First-principles data

LiMnInBr4 [P21/m]; r2SCAN+U+rVV10 shifted to the HSE06 gap; refractive index along the b axis at 589 nm: 2.02; refractive index for 589 nm light polarised parallel to the a-axis: 2.06; refractive index at 589 nm normal to the ab plane: 2.11
CsF6K2Tl3 [No. 12]; r2SCAN shifted to the HSE06 gap; refractive index at 31° from [001] at a wavelength of 589 nm: 1.75; refractive index n at 44° from [100] (λ = 589 nm): 1.79; refractive index along the b axis at 589 nm: 1.80
P3Pd2Sr [No. 14]; r2SCAN shifted to the HSE06 gap; refractive index at 32° from [001] at a wavelength of 589 nm: 3.13; refractive index n at 47° from [100] (λ = 589 nm): 3.80; refractive index along the b axis at 589 nm: 4.13
Be2BiBr8Cs [No. 148]; r2SCAN+rVV10 shifted to the HSE06 gap; ordinary refractive index at 589 nm: 2.11; index of refraction along c at a wavelength of 589 nm: 2.14
HSeZn [No. 12]; r2SCAN+rVV10 shifted to the HSE06 gap; refractive index at 589 nm normal to the ab plane: 2.14; refractive index along the b axis at 589 nm: 2.32; refractive index n at 3° from [100] (λ = 589 nm): 2.34
AgI2 [No. 2]; r2SCAN+rVV10 shifted to the HSE06 gap; principal refractive index at 589 nm (50° from b): 4.53; principal refractive index at 589 nm (42° from b): 2.22; refractive index n at 35° from [100] (λ = 589 nm): 2.42
SrPbSiO4 [P212121]; r2SCAN shifted to the HSE06 gap with spin–orbit coupling; refractive index for 589 nm light polarised parallel to the a-axis: 2.01; refractive index along the b axis at 589 nm: 1.99; index of refraction along c at a wavelength of 589 nm: 2.04
C7H15NO3 [No. 4]; r2SCAN+rVV10 shifted to the HSE06 gap; refractive index along the b axis at 589 nm: 1.57; refractive index at 24° from [001] at a wavelength of 589 nm: 1.58; refractive index n at 32° from [100] (λ = 589 nm): 1.62
Ag2STe3 [No. 9]; r2SCAN+rVV10 shifted to the HSE06 gap; n (λ = 589 nm, E nearly ⊥ bc): 3.41; refractive index at 7° from [001] at a wavelength of 589 nm: 3.70; refractive index along the b axis at 589 nm: 4.35
GaH2(BH4) [C2/c]; r2SCAN+rVV10 shifted to the HSE06 gap; refractive index at 11° from [001] at a wavelength of 589 nm: 1.71; refractive index along the b axis at 589 nm: 1.71; refractive index n at 46° from [100] (λ = 589 nm): 1.80
I5Rb4Tl [No. 71]; r2SCAN shifted to the HSE06 gap with spin–orbit coupling; refractive index for 589 nm light polarised parallel to the a-axis: 1.90; refractive index along the b axis at 589 nm: 1.92; index of refraction along c at a wavelength of 589 nm: 1.89
Ba3Nb2O9V [No. 164]; r2SCAN+U shifted to the HSE06 gap; ordinary refractive index at 589 nm: 4.67; index of refraction along c at a wavelength of 589 nm: 3.96
Mg2MoNbO6 [No. 146]; r2SCAN+U shifted to the HSE06 gap; ordinary refractive index at 589 nm: 2.43; index of refraction along c at a wavelength of 589 nm: 2.44
BrI3Pa [No. 12]; r2SCAN+rVV10 shifted to the HSE06 gap; refractive index at 7° from [001] at a wavelength of 589 nm: 1.94; refractive index along the b axis at 589 nm: 2.01; n (λ = 589 nm, E nearly ⊥ bc): 2.18
MgMo2O2(PO4)2 [P1]; r2SCAN+U shifted to the HSE06 gap; refractive index n at 21° from [100] (λ = 589 nm): 2.15; principal refractive index at 589 nm (50° from b): 2.28; principal refractive index at 589 nm (40° from b): 1.92
Ca2O9P2Ti [No. 9]; r2SCAN shifted to the HSE06 gap; refractive index at 26° from [001] at a wavelength of 589 nm: 1.83; refractive index along the b axis at 589 nm: 1.83; refractive index n at 56° from [100] (λ = 589 nm): 1.92